Within optB86b-vdW, Ni4Pd3Pt (No. 139) is found to have a density of states within about 0.4 eV of the Fermi energy of 1.556 states/eV per atom, a spin polarisation near the Fermi level of -48.11 % and a maximum local spin moment of 0.736 μ_B.
Within HSE06, neutral antisite Zr on the Bi sublattice in Bi2GaZr6 (No. 189) (simulation box of 27 atoms) is found to have a density of states within about 0.4 eV of the Fermi energy of 0.495 states/eV per atom.
A neutral W-on-As antisite (8-fold site) in WAs2 (C2/m) (36-atom cell) was studied in HSE06, where its density of states within about 0.4 eV of the Fermi energy equals 0.363 states/eV per atom.
A neutral Ge interstitial in Ge5Si2C9 (Pm) (32-atom cell) was studied in PBEsol, where its density of states within about 0.4 eV of the Fermi energy equals 0.132 states/eV per atom.
Ti2TaCo3 (P4/mmm) was studied in HSE06, where its density of states within about 0.4 eV of the Fermi energy equals 0.641 states/eV per atom.
A Ga-on-Ge substitution in MoTi2Ge2Si4 (No. 21) (1/8 substitution) was studied in HSE06, where its density of states within about 0.4 eV of the Fermi energy equals 0.243 states/eV per atom.
Within r2SCAN, Al substituting for In in Sc10In3Te3 (P-62m) (1 in 6) is found to have a density of states within about 0.4 eV of the Fermi energy of 0.778 states/eV per atom.
Within LDA, a Mg-on-Zn substitution in ZnSc2Y (No. 123) (1/8 substitution) is found to have a density of states within about 0.4 eV of the Fermi energy of 1.347 states/eV per atom.
An Ag-on-Cu substitution (next to 8 Cu and 4 Rh) in Cu6NiRh (No. 123) (1/24 substitution) was studied in TM, where its density of states within about 0.4 eV of the Fermi energy equals 0.786 states/eV per atom.
Within optB88-vdW, a P-on-Se substitution (site 1 of 4) in TaSe2 (No. 187) (1/24 substitution) is found to have a density of states within about 0.4 eV of the Fermi energy of 0.669 states/eV per atom.
Within TM, a Zr-on-Ta substitution (site 1 of 3) in NbTa7 (No. 139) (with 14.3% zirconium) is found to have a density of states within about 0.4 eV of the Fermi energy of 1.412 states/eV per atom.
MgZr3Co3Ru (Cm) was studied in SOGGA, where its density of states within about 0.4 eV of the Fermi energy equals 0.612 states/eV per atom, its spin polarisation near the Fermi level equals 19.74 % and its maximum local spin moment equals 0.668 μ_B.
A Ta-on-Nb substitution (site 1 of 3) in Al2MoNb3C2 (No. 156) (1/12 substitution) was studied in WC, where its density of states within about 0.4 eV of the Fermi energy equals 0.395 states/eV per atom.
A Sn-on-Ge substitution (5-fold site) in Ir2ThGe2 (No. 67) (1/12 substitution) was studied in rMS-RPBEl, where its density of states within about 0.4 eV of the Fermi energy equals 0.498 states/eV per atom.
Within PBEsol, a neutral In vacancy in InCuPdRh (No. 216) (simulation box of 32 atoms) is found to have a density of states within about 0.4 eV of the Fermi energy of 0.734 states/eV per atom.
I substituting for Te (site 1 of 2) in Y4SnPTe2 (P2/m) (1 in 8) was studied in r2SCAN+SOC, where its density of states within about 0.4 eV of the Fermi energy equals 0.333 states/eV per atom.
Within PBEsol, a Ga-on-Si substitution (site 3 of 5) in Ge2Si5C (No. 156) (with 20% gallium) is found to have a density of states within about 0.4 eV of the Fermi energy of 0.166 states/eV per atom.
Within OFR2, a Ti-on-Zr substitution in Ni3ZrGe2 (No. 194) (1/6 substitution) is found to have a density of states within about 0.4 eV of the Fermi energy of 0.656 states/eV per atom.
Within r2SCAN, a La-on-Ca substitution in Pd4CaP2 (No. 136) (with 25% lanthanum) is found to have a density of states within about 0.4 eV of the Fermi energy of 0.513 states/eV per atom.
Within PBEsol, Pb7SnCu4 (No. 215) (remark: doubtful) is found to have a density of states within about 0.4 eV of the Fermi energy of 0.577 states/eV per atom.
Within HSE06+D3(BJ), a Cl-on-S substitution (site 3 of 3) in Pt2Ti2S3Se5 (No. 6) (with 8.33% chlorine) is found to have a density of states within about 0.4 eV of the Fermi energy of 0.278 states/eV per atom.
A Rh-on-W substitution in α-WP2 (1/12 substitution) was studied in HSE06, where its density of states within about 0.4 eV of the Fermi energy equals 0.172 states/eV per atom.
Within MS-PBEl, a neutral B vacancy (site 1 of 3) in MoW2NbB4 (No. 38) (simulation box of 24 atoms) (remark: doubtful: the average over energy may be far from the value at the Fermi level itself, and can even change the other way) is found to have a density of states within about 0.4 eV of the Fermi energy of 0.384 states/eV per atom.
Within LDA, a W-on-Nb substitution in NbO (No. 221) (with 16.7% tungsten) is found to have a density of states within about 0.4 eV of the Fermi energy of 0.466 states/eV per atom.